Computed values

## Ag (C2/m, monoclinic)
DFT (PBEsol) results
density of states within about 0.4 eV of the Fermi level: 0.266 states/eV per atom

## Nb4Co4Sn3Pb (P-43m, cubic), Al replacing Sn, 1 out of 6
DFT (PBEsol) results
substitution energy: 0.68 eV

## NbSSe (P-3m1, trigonal), sheet, layer count 1
DFT (PBEsol) results
remark: doubtful: it includes the strain energy of another functional's geometry
formation energy: -0.98 eV/atom

## LiAg3I4 (P-43m), Cd substituting for Li, 1 in 4
DFT (PBE) results
remark: doubtful: the moment doesn't fit the electron count, so bands are partly filled on this k-mesh
net spin moment of the cell: 0.750 μB
largest spin moment on one atom: 0.475 μB

## Sc3AlN4 (R-3m), (11-20) surface, 6.3 Å film
PET-OMat-S (machine-learned potential) results
surface energy: 2.31 J/m2

## Ba2FeNbO6 (P4/mmm), neutral Cu interstitial, 30-atom cell, from the pure elements
r²SCAN+rVV10 results
remark: not the ground state; doubtful: it includes the strain energy of another functional's geometry
formation energy: 4.07 eV

## CdHg2Te3 (P3m1, trigonal), Bi replacing Te (next to 1 Cd and 3 Hg), 1 out of 12
PBE0 results
calculated gap between filled and empty levels: 0.000 eV

## MgCd3Zn2O6 (P3m1, trigonal), Cu replacing Zn (site 2 of 2), 25% Cu doping
WC results
calculated gap between filled and empty levels: 0.000 eV

## Si3C (P-4m2), Al substituting for Si (next to 4 Si), 16.7% Al
DFT (PBEsol) results
density of states within about 0.4 eV of the Fermi level: 0.293 states/eV per atom

## SnZnSe2 (R3m, rhombohedral), sheet, layer count 1
DFT (LDA) results
remark: doubtful
ionization potential: 6.32 eV

## Ag2In3 (P-3m1, trigonal), (0001) surface plane, 11.7 Å thin film
MACE-MPA-0 (machine-learned potential) results
surface energy: 0.45 J/m2

## bronze-phase TiO2, (100) surface plane, 17.6 Å thin film
SevenNet-0 (machine-learned potential) results
surface energy: 0.73 J/m2
lab value: TiO2 (rutile, P42/mnm): mean surface energy = 2.2 J/m² (anhydrous surface)

## Janus PtSSe (P3m1), sheet, 3 layers
DFT (LDA) results
remark: doubtful
density of states within about 0.2 eV of the Fermi level: 0.170 states/eV per atom

## beta-Si3N4, (0001) surface plane, 5.9 Å thin film
PBE+D3(BJ) results
ionization potential: 6.14 eV

## Sb4SSe3I4 (Pm, monoclinic), Cl replacing Se (site 2 of 3), 1 out of 6
PBE+D3(BJ) results
lattice constant a: 8.566 Å
lattice constant b: 4.112 Å
lattice constant c: 10.32 Å
mean distance from the doped site to its 3 nearest neighbours: 2.869 Å
change in volume per atom: 0.140 %

## Ge3Si5 (Pm, monoclinic), neutral native Si interstitial, supercell size: 32 atoms, chemical potential limit: Ge-rich
DFT (r2SCAN) results
remark: doubtful: it includes the strain energy of another functional's geometry
formation energy: 4.09 eV